DFT results

orthorhombic MgCd2STe2 (space group Imm2, No. 44) / PBE (remark: doubtful) / static εr 10.7